Calculated properties

[r2SCAN on r2SCAN+rVV10 geometries] amorphous SiO2 with 2.1 OSiMe3 and 2.1 OH per nm², C atom (in C6H10; bonded to 3 H and C; one of 2 alike) of reacted 3-hexyne (turned into C7H13 (with CH3 from the slab, on Si)), coverage 0.69 per nm² (remark: one small patch, and a learned potential made the glass; the surface is metastable, as it has a lower form; other products may be lower): ground-state QTAIM charge of C = 0.11 e, final-state partial charge on C from Bader analysis, including the charge of the core hole = -1.07 e, increase in the adsorbate's Bader electron population with the core hole (an overestimate of the charge transfer) = 0.16, spread of the C 1s initial-state shifts across like atoms (highest minus lowest) = 0.06 eV